First-principles data

r²SCAN on HSE06 geometries run on α-quartz SiO2 [P3221], P on O's site, charge +1, spin 1, about C1 symmetry (remark: such values missed their lab check; the ground state is unsure; not corrected for spin contamination) finished: spin-spin dipolar zero-field splitting parameter D = 9764 MHz, spin-spin ZFS parameter abs(E_SS) = 232 MHz
DD-PBE0 on HSE06 geometries run on w-AlN, N self-interstitial, q = +1, S = 1, approx. Cs point group (remark: such values missed their lab check; not corrected for spin contamination; values under 150 MHz may be the supercell's) finished: spin-spin dipolar zero-field splitting parameter D = 18957 MHz, spin-spin ZFS parameter abs(E_SS) = 7 MHz
hybrid DFT (HSE06) run on 4H-SiC [P6_3mc], Si vacancy next to N incorporated on the C sublattice, 4H phase, S = 3/2 center at the C h site and Si k site, net charge 0 e, local symmetry close to Cs (remark: such values missed their lab check; a state with opposed spins is lower; not HSE06's ground state; not corrected for spin contamination; values under 150 MHz may be the supercell's) finished: spin-spin dipolar zero-field splitting parameter D = 1360 MHz, spin-spin ZFS parameter abs(E_SS) = 35 MHz
r²SCAN on HSE06 geometries run on diamond cubic Si [Fd-3m], Ga on Si's site next to a vacancy of Si, charge -1, spin 1, about C3v symmetry (remark: such values missed their lab check; not corrected for spin contamination) finished: spin-spin dipolar zero-field splitting parameter D = 654 MHz, spin-spin ZFS parameter abs(E_SS) = 0.00 MHz